DFT results

TiFeLaCaO$_{6}$ (P2$_{1}$) by r²SCAN => theoretical band gap 1.32 eV
CdCuAgSiSe$_{4}$ (Pc) by HSE => theoretical lowest direct bandgap 1.50 eV